Computed values

clean amorphous HfO₂ surface, surface Hf atom (bonded to 6 O, and to O of the adsorbate; 2.0 Å below the adsorbate-free surface's top heavy atom) beside reacted acetylacetone (enol) (split into C5H7O2 (on Hf) and H (on O)), adsorbate coverage of 0.84 per nm² by HSE06 ΔSCF on r2SCAN+rVV10 geometries (remark: its lab check passed, but had no case like this; one small patch, and a learned potential made the glass; other products may be lower; less sure for a transition metal in a compound) => EB(Hf 4f7/2) − EB(substrate Hf 4f7/2) 0.16 eV